Calculated properties

baddeleyite-type hafnium oxide, substitutional tellurium on the oxygen site, 4-fold Hf-coordinated O site, mean distance 2.20 Å, total magnetic moment 1 μB for q = +5 and 0 μB for q = +4, metastable configuration for q = +5 by HSE06 (remark: it has rearranged away from the named sites; one charge is never the lowest (negative U); an unsure charge correction; such values missed their lab check) -> relaxation energy (charge +5, from the geometry of charge +4) 0.90 eV, Huang Rhys factor (charge +5, from the geometry of charge +4) 31, effective phonon energy (charge +5, along the +5/+4 configuration coordinate) 22 meV, relaxation energy (charge +4, from the geometry of charge +5) 1.11 eV, Huang Rhys factor (charge +4, from the geometry of charge +5) 38, effective phonon energy (charge +4, along the +5/+4 configuration coordinate) 24 meV
beta-Si3N4 (P63/m), O on N's site, on the N site with 3 Si neighbours at a mean 1.74 Å, net spin 1 μB at charge -2 and 0 μB at charge -3, in a metastable form at charge -2 by DD-r²SCAN (remark: it has rearranged away from the named sites; one charge is never the lowest (negative U); such values missed their lab check) -> relaxation energy (charge -2, from the geometry of charge -3) 1.00 eV, Huang Rhys factor (charge -2, from the geometry of charge -3) 16, effective phonon energy (charge -2, along the -2/-3 configuration coordinate) 54 meV, relaxation energy (charge -3, from the geometry of charge -2) 1.02 eV, Huang Rhys factor (charge -3, from the geometry of charge -2) 15, effective phonon energy (charge -3, along the -2/-3 configuration coordinate) 58 meV